Computed values

AuAlSiO4 (space group R3c, rhombohedral) by r²SCAN => calculated band gap 1.9 eV
(010) TeSO4 surface (space group Cc, monoclinic) by r²SCAN+rVV10 => surface energy 0.6 J/m²
RbAuSe (space group Cmcm, orthorhombic) by r²SCAN+rVV10 => formation energy -0.8 eV per atom
KNb6Se8 (space group P-6, hexagonal) by r²SCAN => magnetic moment 0.0 μB per atom
Cu2MgSiS4 (space group Pmn21) by r²SCAN => lattice thermal conductivity along a at 300 K by the Boltzmann equation in r2SCAN 5.33 W/(m K), lattice thermal conductivity along b at 300 K by the Boltzmann equation in r2SCAN 4.15 W/(m K), lattice thermal conductivity along c at 300 K by the Boltzmann equation in r2SCAN 4.91 W/(m K), free path beyond which half of the heat is carried at 300 K by the Boltzmann equation in r2SCAN 134.9 nm, mean lattice thermal conductivity with one isotope of each element at 300 K by the Boltzmann equation in r2SCAN 4.82 W/(m K), share of the heat-carrying phonons' scattering that is by four-phonon collisions at 300 K by the Boltzmann equation in r2SCAN 11.7 %
Nb4CN3 (space group Pm-3m, cubic) by Meep, on r²SCAN => wire-grid extinction ratio at 248 nm 33.0 dB, wire-grid transmittance at 248 nm 44 %
In2TeSe4 (space group I4/m, tetragonal) by r²SCAN with independent particles and HSE06's gap, at 589 nm => birefringence at 589 nm, if that lies below the direct gap 1.074, refractive index at 589 nm, if that lies below the direct gap 3.71
Zn4B6O12Se (space group I-43m, cubic) by r²SCAN => bulk modulus 191 GPa
N2S3O (space group Cc, monoclinic) by r²SCAN => electronic permittivity by r2SCAN 3.43
Pb3SnO8 (space group Immm), (011) surface by r²SCAN => surface energy 1.0 J/m²
(110) Zn2TeS surface (space group I-42d, tetragonal) by r²SCAN => surface energy 0.4 J/m²
Al2CTe (space group I-42d) by Boltzmann equation in r²SCAN => share of the lattice thermal conductivity that is tunnelling between modes at 300 K by the Boltzmann equation in r2SCAN 0.81 %, ratio of the best direction's lattice thermal conductivity to the worst's at 300 K by the Boltzmann equation in r2SCAN 1.16, lattice thermal conductivity in its worst direction at 300 K by the Boltzmann equation in r2SCAN 19.50 W/(m K), mean width of the phonons, as a share of their frequency, in r2SCAN at 300 K 0.5 %, mean lattice thermal conductivity in r2SCAN at 300 K 20.55 W/(m K)
KLiP2O6 (space group C2/c, monoclinic) by HSE => calculated band gap 7.3 eV
MnAsO4 (space group P21/c, monoclinic) by r²SCAN+U => free path beyond which half of the heat is carried at 300 K by the Boltzmann equation in r2SCAN+U 11.4 nm, share of the heat-carrying phonons' scattering that is by four-phonon collisions at 300 K by the Boltzmann equation in r2SCAN+U 16.4 %
Sr2BeSi2O7 (space group P-421m, tetragonal) by r²SCAN (remark: without LO-TO splitting) => highest zone-center phonon 994 cm⁻¹
CrAl6 (space group Cmcm, orthorhombic) by r²SCAN => shear modulus 56 GPa, Young's modulus 139 GPa